With r²SCAN, we obtain for a Zn atom (bonded to 4 O; 3.95 Å from the defect) at an O vacancy holding one H (charge -1; as H on metal; the missing O was bonded to 2 In and 2 Zn; nearest metals Zn at 1.5 Å, In at 1.7 Å, Zn at 2.1 Å, In at 2.5 Å and In at 3.5 Å) in amorphous phase of In-Ga-Zn-O with 2:1:3 cation stoichiometry (remark: not checked against measurements; a learned potential made the glass; it may ionize in a larger cell; metals trap two of the electrons, and in HSE06 such forms are almost never as stable as charge +1; without the cell's charged background, about 0.2 eV higher per unit of positive charge; with the core hole its sign may differ) an initial-state Zn 1s binding-energy shift (relative to its element's mean in the defect-free film) of 0.18 eV and an initial-state Zn 1s binding-energy shift (relative to the same atom without the defect) of 0.04 eV.